With HSE06, we obtain for a (100) film of V3C (about 8 Å thick, with W for the outermost V) a density of states within about 0.2 eV of the Fermi level of 0.379 states/eV per atom.
Calculations on the (110) facet of Al1 Cu2 Pt1 (No. 216) (4.2 Å film) with SOGGA yield a work function of 4.75 eV.
With MS0, we obtain for Ga1 Ni6 W1 (No. 123) a density of states within about 0.4 eV of the Fermi level of 0.748 states/eV per atom.
With PBEsol, we obtain for a neutral Al-on-Ge antisite (site 2 of 2) in Fe2AlGe (Pm-3m) (32-atom cell) a density of states within about 0.4 eV of the Fermi level of 0.919 states/eV per atom, a spin polarisation near the Fermi level of -24.32 %, a net spin moment of the cell of 3.506 μB and a largest spin moment on one atom of 0.295 μB.
Calculations on NbBC (P-6m2) with PET-OMAD-S (machine-learned potential) yield an energy of formation of -0.30 eV/atom.
Calculations on the (100) facet of Bi3 In1 Te4 (No. 139) (6.4 Å film) with r2SCAN+D4 yield a calculated band gap of 0.00 eV.
With r2SCAN, we obtain for HfNi2Si2 (P4/nmm) a density of states within about 0.4 eV of the Fermi level of 0.424 states/eV per atom.
With HSE06, we obtain for Fe substituting for Si in A15 Mo3Si (Pm-3n) (1 in 8) a substitution energy of 1.71 eV.
Calculations on the (001) facet of K3 S4 W1 (No. 217) (7.6 Å film) with HSE06 yield a calculated band gap of 0.00 eV.
Calculations on Al2 C1 V3 (No. 213) with optB88-vdW yield a density of states within about 0.4 eV of the Fermi level of 0.538 states/eV per atom.
With r2SCAN, we obtain for the neutral As vacancy (V_As) in As1 F5 Fr2 O1 (No. 107) (36-atom cell) a mean outward shift of the defect site's first shell of neighbours of -0.133 Å and a largest shift of a host atom of 1.508 Å.
Calculations on Fe3 Ir8 (No. 12) with HSE06 yield a net moment of 0.97 μB/atom.
With HSE06, we obtain for In1 Lu1 Se1 Te1 (No. 8) a mean distance from Se to its 3 nearest neighbours of 2.805 Å and a mean distance from Te to its 3 nearest neighbours of 3.066 Å.
With LDA, we obtain for Co8 Ta1 (No. 139) a density of states within about 0.2 eV of the Fermi level of 1.244 states/eV per atom, a spin polarisation near the Fermi level of -56.42 % and a largest spin moment on one atom of 1.278 μB.
With r2SCAN+SOC, we obtain for the (110) facet of Au2 In1 Sb1 (No. 123) (8.4 Å film) (remark: doubtful) a density of states within about 0.2 eV of the Fermi level of 0.351 states/eV per atom.
With PBEsol, we obtain for Hg2 S5 Zn3 (No. 44) a calculated band gap of 0.60 eV.